Simulation summary

## Zn3Al2Si7Se4 in P-4m2
HSE06 with spin-orbit coupling where it matters, over all directions results
electron effective mass m*: 0.27 mₑ

## Sc4C3 in I-43d
HSE06 with spin-orbit coupling where it matters, over all directions results
electron effective mass m*: 0.37 mₑ

## ZnSi3P2 in I-4m2
HSE06 with spin-orbit coupling where it matters, over all directions results
electron effective mass m*: 0.30 mₑ

## LuBr3 in R-3c
r²SCAN, without spin-orbit coupling, over all directions results
electron effective mass m*: 0.81 mₑ

## Ag2Nb3S5F in P6_3cm, carriers: both
HSE06 with spin-orbit coupling where it matters, over all directions results
electron effective mass m*: 0.42 mₑ

## Ca3PbS4 in I4/mmm
r²SCAN+rVV10 results
electron effective mass m*: 0.38 mₑ

## Na4TeO5 in P-1
r²SCAN, without spin-orbit coupling, over all directions results
electron effective mass m*: 0.48 mₑ

## TlAgAlF7 in Imma
r²SCAN+rVV10, without spin-orbit coupling, over all directions results
electron effective mass m*: 0.70 mₑ

## Ba3Sn3Si2O13 in P-62m
r²SCAN, without spin-orbit coupling, over all directions results
electron effective mass m*: 0.38 mₑ

## SbTeI in C2/m, carriers: electrons
HSE06 with spin-orbit coupling where it matters, over all directions results
electron effective mass m*: 0.30 mₑ

## ZnGa2GeN4 in I-42m
HSE06 with spin-orbit coupling where it matters, over all directions results
electron effective mass m*: 0.21 mₑ

## SiP in P-62c, carriers: electrons
HSE06 with spin-orbit coupling where it matters, over all directions results
electron effective mass m*: 0.41 mₑ

## B3 ZnO
HSE06 with spin-orbit coupling where it matters, over all directions results
electron effective mass m*: 0.25 mₑ
experimental value: ZnO (hexagonal (C6v), P63mc): electron mass 0.28 m_e (single crystal)

## AgAlTeS in Cc
r²SCAN+rVV10, without spin-orbit coupling, over all directions results
electron effective mass m*: 0.19 mₑ

## Ag2MgTe2 in P-3m1
HSE06 with spin-orbit coupling where it matters, over all directions results
electron effective mass m*: 0.22 mₑ

## SiC in Pbca, carriers: both
HSE06 with spin-orbit coupling where it matters, over all directions results
electron effective mass m*: 0.41 mₑ
experimental value: SiC (alpha, wurtzite, P63mc): electron mass 0.6 m_e (300 K)

## LuCuZnTe3 in R3m
HSE06 with spin-orbit coupling where it matters, over all directions results
electron effective mass m*: 0.45 mₑ

## ZnGa4P4S in R3m
HSE06 with spin-orbit coupling where it matters, over all directions results
electron effective mass m*: 0.39 mₑ

## AgZnInF6 in R3
r²SCAN+rVV10, without spin-orbit coupling, over all directions results
electron effective mass m*: 0.46 mₑ

## NaYZn2Te4 in P-3m1
HSE06 with spin-orbit coupling where it matters, over all directions results
electron effective mass m*: 0.43 mₑ

## tetragonal Zn3P2, carriers: both
HSE06 with spin-orbit coupling where it matters results
electron effective mass m*: 0.23 mₑ

## orthorhombic PbF2, carriers: both
HSE06 with spin-orbit coupling where it matters results
electron effective mass m*: 1.02 mₑ

## Ac2Sn2O7 in Fd-3m
r²SCAN, without spin-orbit coupling, over all directions results
electron effective mass m*: 0.31 mₑ

## BaAg2GeS4 in I-42m
r²SCAN, without spin-orbit coupling, over all directions results
electron effective mass m*: 0.24 mₑ

## KBC5 in P-6m2, carriers: electrons
HSE06 with spin-orbit coupling where it matters, over all directions results
electron effective mass m*: 0.17 mₑ

## Ge2SeS in R3m
r²SCAN, over all directions results
electron effective mass m*: 0.26 mₑ

## YIn11N12 in Pmc21
HSE06 with spin-orbit coupling where it matters, over all directions results
electron effective mass m*: 0.13 mₑ

## InGeSe3 in R-3, carriers: electrons
HSE06 with spin-orbit coupling where it matters, over all directions results
electron effective mass m*: 0.15 mₑ

## CsGaS2-mC16 in C2/c
HSE06 with spin-orbit coupling where it matters, over all directions results
electron effective mass m*: 0.45 mₑ

## MgAs2Cl2 in R-3m
HSE06 with spin-orbit coupling where it matters, over all directions results
electron effective mass m*: 0.35 mₑ

## Hf2TiS6 in C2/m, carriers: electrons
HSE06 with spin-orbit coupling where it matters, over all directions results
electron effective mass m*: 0.77 mₑ

## Y3InN4 in I4/mmm
r²SCAN, without spin-orbit coupling, over all directions results
electron effective mass m*: 0.32 mₑ